## NaLi2Sc3N3Cl3 [No. 8]
revPBE results
remark: doubtful: it includes the strain energy of another functional's geometry
enthalpy of mixing ΔH_mix from the R3m end members NaScNCl and LiScNCl: 3.641 meV per atom